HSE06 hybrid DFT gives Y2CoGa3 (space group Cm) a computed band gap of 0.00 eV.